At the MACE-MPA-0 (machine-learned potential) level, ordered CaZr0.5Hf0.5O3 in Fm-3m shows an average volume per atom of 14.1 Å³ per atom.
According to PET-MAD-S 1.6 (machine-learned potential), Ga2AlNSb2 in I-4m2 has a formation energy of 0.08 eV atom⁻¹.